BaMgAgAl (space group No. 160) / DFT (r2SCAN) / reflectivity (450 nm) 42 % / reflectivity (550 nm) 42 % / reflectivity (633 nm) 58 % / reflectivity (650 nm) 58 %
RuP3O9 (space group P21/c) / DFT (r2SCAN) / E_f -2.00 eV atom⁻¹
CaHfCl₆ (space group No. 163) / hybrid DFT (HSE06) / calculated lowest direct bandgap 5.67 eV / calculated Eg^SOC 5.48 eV / calculated smallest same-k valence-to-conduction gap with SOC 5.59 eV
BaBe₂Cl₆ (space group No. 15) / r2SCAN+rVV10 / mh* along [10−1] 1.2 m_e / hole effective mass at 23° from the normal to the ab plane 7.0 m_e / hole effective mass along [010] 43 m_e
MgPt₂Sn₂ (space group No. 59) / DFT (r2SCAN) / bulk resistivity times mean free path along the axis where the product is largest 35.9 ×10⁻¹⁶ Ω m²
Co₅Ni₆Pt (space group No. 65) / DFT (r2SCAN) / normalized volume derivative of the magnetic moment, (V/M)(dM/dV) 0.54 / bulk modulus under hydrostatic loading 221 GPa
K₃CeSc₂S₆ (space group No. 12) / DFT (r2SCAN) / energy separation to the next valence band of the same spin 1.95 eV / energy distance to the opposite-spin VBM 1.92 eV
C₁₄H₁₄CoN₈O₂ (space group No. 14) / r2SCAN+rVV10 / first-order pressure coefficient of the electronic gap -50.2 meV/GPa / calculated volumetric deformation potential of the energy gap 0.72 eV / calculated change in the smallest direct energy gap per unit volumetric strain 0.72 eV / normalized volume derivative of the magnetic moment, (V/M)(dM/dV) 0.01 / bulk modulus under hydrostatic loading 14.3 GPa
Ag₃SnTe₄ (space group No. 31) / r2SCAN+rVV10 / average Bader volume per Ag atom 24.9 Å³ / average Bader volume per Sn atom 26.5 Å³ / average Bader volume per Te atom 38.9 Å³
LaVSi₃ (space group No. 194) / DFT (r2SCAN) / imaginary part of the interband dielectric function at 3 eV 23 / imaginary part of the interband dielectric function at 5 eV 14
YbZnN (space group No. 129) / DFT (r2SCAN) / calculated bandgap 0.00 eV
Cs2LiAu3F12 (space group R-3) / r2SCAN shifted to the HSE06 gap / n∞ 1.62 / clamped-ion dielectric permittivity ε(∞) 2.63 / refractive index at 589 nm 1.64 / long-wavelength birefringence 0.090 / Δn(589 nm) 0.098 / reciprocal dispersive power 45
NaMgInBr₆ (space group No. 163) / r2SCAN+rVV10 / DOS effective mass md* of the conduction band 0.56 m_e / effective DOS Nc (T = 300 K) 1.1e+19 cm⁻³ / energy distance from the lowest conduction band to the next 0.18 eV / valence-band hole effective mass 3.9 m_e / m*_DOS,h 11 m_e / valence-band effective DOS at 300 K 8.8e+20 cm⁻³
TaNbW2 (space group F-43m) / DFT (r2SCAN) / unscreened Drude plasma energy 7.87 eV / first (lowest) plasmon energy 14.88 eV / −ε′/ε″ (633 nm) 0.10 / fraction of incident sunlight absorbed by an opaque specimen 35 % / visible light transmittance of a 10 nm film 20 % / mean imaginary dielectric constant ε₂ due to interband transitions at wavelengths of 800 to 2500 nm 25
Sc₃HfC₂Se₂ (space group No. 156) / DFT (r2SCAN) / bulk resistivity times mean free path along the axis where the product is largest 357 ×10⁻¹⁶ Ω m²
MnFe₂Ti₃(PO₄)₆ (space group No. 1) / r2SCAN+U / compression modulus 128 GPa
IrCuZn₂ (space group No. 59) / DFT (r2SCAN) / real part ε1 of the complex permittivity for 633 nm light -10 / imaginary relative permittivity (2nk) at 633 nm 17
Pd₁₁In₅ (space group No. 10) / DFT (r2SCAN) / occupation n_4d per Pd atom 9.4 / centre of gravity of the occupied Pd 4d states with respect to the Fermi energy -2.66 eV / occupation n_5s per In atom 1.1 / centre of gravity of the occupied In 5s states with respect to the Fermi energy -6.05 eV / occupation n_5p per In atom 1.9 / centre of gravity of the occupied In 5p states with respect to the Fermi energy -3.72 eV
FrCuAmS₃ (space group No. 63) / hybrid DFT (HSE06) / calculated bandgap 0.00 eV
Hf₄PtZn₃ (space group No. 25) / DFT (r2SCAN) / occupation n_5d per Hf atom 3.3 / centre of gravity of the occupied Hf 5d states with respect to the Fermi energy -2.03 eV / occupation n_5d per Pt atom 8.8 / centre of gravity of the occupied Pt 5d states with respect to the Fermi energy -4.37 eV / occupation n_3d per Zn atom 9.9 / centre of gravity of the occupied Zn 3d states with respect to the Fermi energy -7.38 eV
kagome FeSn / DFT (r2SCAN) / imaginary part of the interband dielectric function at 0.5 eV 66 / imaginary part of the interband dielectric function at 0.75 eV 47 / imaginary part of the interband dielectric function at 1 eV 37 / imaginary part of the interband dielectric function at 1.25 eV 27 / imaginary part of the interband dielectric function at 1.5 eV 18 / imaginary part of the interband dielectric function at 2 eV 15
Y₂Ru₄Ge₃P (space group No. 99) / DFT (r2SCAN) / unscreened Drude plasma energy 4.32 eV / minimum unscreened plasma energy over polarizations 3.77 eV / first (lowest) plasmon energy 19.08 eV / fraction of incident sunlight absorbed by an opaque specimen 50 % / visible light transmittance of a 10 nm film 29 % / energy width ΔE of the hyperbolic window 0.00 eV
ordered K₀.₇₅Na₀.₂₅Se (space group No. 71) / r2SCAN+rVV10 shifted to the HSE06 gap / refractive index at 589 nm for light polarized along a 1.81 / b-axis refractive index at 589 nm 2.40 / index of refraction for c-polarized light (589 nm) 1.90
Rb₂VTe₃ (space group No. 2) / hybrid DFT (HSE06) / calculated lowest direct bandgap 1.56 eV / calculated Eg^SOC 1.52 eV
Co₃IrTe₈ (space group No. 12) / r2SCAN+rVV10 / density of states at the Fermi energy 0.46 per eV per atom
Rb₂HgNpBr₆ (space group No. 146) / r2SCAN+U / VBM-referenced center of mass of the occupied Np 5f partial DOS -1.61 eV / occupation n_4p per Br atom 5.4 / VBM-referenced center of mass of the occupied Br 4p partial DOS -1.88 eV
C7H11O15S2Sc3 (space group P-1) / hybrid DFT (HSE06) / calculated lowest direct bandgap 4.76 eV / calculated Eg^SOC 4.71 eV
NiTeO₄ (space group No. 10) / r2SCAN+U+rVV10 / electron effective mass m* (in-plane) 0.46 m_e / DOS effective mass md* of the conduction band 0.49 m_e / effective DOS Nc (T = 300 K) 8.6e+18 cm⁻³ / gap to the next-higher conduction band in the same spin channel 1.20 eV / valence-band hole effective mass 3.1 m_e / in-plane mh* 2.1 m_e
ScMg3Ag (space group C2/m) / DFT (r2SCAN) / occupation n_3d per Sc atom 2.2 / centre of gravity of the occupied Sc 3d states with respect to the Fermi energy -1.06 eV / occupation n_4d per Ag atom 9.8 / centre of gravity of the occupied Ag 4d states with respect to the Fermi energy -5.08 eV
K₂B₁₂F₁₂·2H₂O (space group No. 14) / DFT (r2SCAN) / DOS effective mass md* of the conduction band 0.75 m_e / effective DOS Nc (T = 300 K) 1.6e+19 cm⁻³ / energy distance from the lowest conduction band to the next 0.58 eV / m*_DOS,h 26 m_e / valence-band effective DOS at 300 K 3.3e+21 cm⁻³ / energy offset between the first and second valence bands 0.00 eV
NaAuSe₂ (space group No. 14) / r2SCAN + spin-orbit coupling / spin splitting of the valence band 0.00 meV / coefficient α of the SOC-induced valence-band spin splitting 0.00 eV Å / conduction band spin-splitting energy 0.00 meV / spin-splitting strength α in the conduction band 0.00 eV Å
ZrZnGaAl (space group No. 47) / DFT (r2SCAN) / compression modulus 113 GPa